First-principles data

r²SCAN run on Ir2ZnB2 in I4/mmm finished: density = 14.10 g/cm³, formation energy with respect to competing phases = -78 meV per atom, cohesive energy (E_coh) = 5.97 eV/atom, total DOS at the Fermi energy = 0.13 per eV per atom
r²SCAN run on LiMgAl3Si9O24 in R3 finished: magnetic moment = 0.0 μB per atom
r²SCANh run on Sr8CrSn7O24 in P-1 finished: formation energy per atom = -2.5 eV/atom
r²SCAN+rVV10 run on rhombohedral BeP2N4 in R-3, (11-20) surface plane finished: surface formation energy = 2.4 J m⁻²
r²SCAN run on hexagonal In2S in P63/mmc, (0001) surface plane finished: valence band maximum below the vacuum level = 4.0 eV
r²SCAN run on triclinic W5TcAs12 in P-1 finished: bulk modulus B_0 = 156 GPa
r²SCAN run on Au2Ti4N3 in P-3m1 finished: magnetic moment = 0.0 μB per atom
r²SCAN run on monoclinic ScTiNiSi2 in C2/m finished: magnetic moment = 0.0 μB per atom
r²SCAN run on tetragonal MnFeCo2 in P4/mmm finished: mean E_vac for a set of vacancies = 2.31 eV
r²SCAN+D4 run on hexagonal GaGeTe in P63mc, (10-15) surface plane (remark: may be polar) finished: surface formation energy = 0.7 J m⁻²
r²SCAN run on Lu5Y6AgO18 in Cm finished: shear modulus of elasticity = 63 GPa, modulus of elasticity in tension = 165 GPa
r²SCAN run on cubic LiMgAs in F-43m finished: density = 3.01 g/cm³, formation energy with respect to competing phases = -88 meV per atom, cohesive energy (E_coh) = 2.95 eV/atom
r²SCAN run on monoclinic Na2WO4 in C2/c finished: density = 4.89 g/cm³, formation energy with respect to competing phases = 39 meV per atom, cohesive energy (E_coh) = 5.37 eV/atom
r²SCAN run on orthorhombic CoB in Pnma finished: density = 7.67 g/cm³, cohesive energy (E_coh) = 5.75 eV/atom, total DOS at the Fermi energy = 0.114 per eV per atom; vs experiment: density 7.323 g/cm³ (X-ray)
r²SCAN run on Y2NiSb2 in P-4m2 finished: density = 6.44 g/cm³, formation energy with respect to competing phases = 21 meV per atom, cohesive energy (E_coh) = 4.73 eV/atom, total DOS at the Fermi energy = 0.16 per eV per atom
HSE run on CaAl3BO7 in C2 finished: volume per atom = 11 A^3/atom
HSE run on monoclinic MgCdZn3O5 in P21/c finished: computed E_g = 2.6 eV
r²SCAN+rVV10 run on CuCd2AlTe4 in I-4 finished: density = 5.61 g/cm³, formation energy with respect to competing phases = 3 meV per atom, cohesive energy (E_coh) = 3.02 eV/atom
r²SCAN+D4 run on trigonal PtTh2N2 in P-3m1 finished: bulk modulus B_0 = 131 GPa
r²SCAN run on GaAl2N3 in Cc finished: shear modulus of elasticity = 125 GPa, modulus of elasticity in tension = 312 GPa
the study of a defect (r²SCAN+rVV10, against HSE06's band edges, with one trapped carrier's self-interaction removed) run on trirutile Al2TeO6, Sb atom occupying a Te lattice site finished: mid-gap defect formation energy in the most favourable chemical-potential limit = 0.21 eV
r²SCAN run on rhombohedral KSc11Se16 in R-3m finished: weighted surface energy γ̄ (Wulff shape) = 0.25 J m⁻², Wulff area fraction of the main facet family = 65 %, degree of flatness of the equilibrium particle shape = 3.91, elongation of the crystal's equilibrium form = 1, particle sphericity from the Wulff construction = 0.67, E_f of a 5 nm nanoparticle = -1.851 eV/atom
r²SCAN run on rhombohedral YScSe2 in R3m finished: formation energy per atom = -1.9 eV/atom
r²SCAN+rVV10 run on rhombohedral NaLiMgSn2Se4 in R3m finished: hydrogenic donor binding energy = 8.0 meV, hydrogenic donor radius = 28.1 Å, static dielectric constant for point-charge screening = 32.3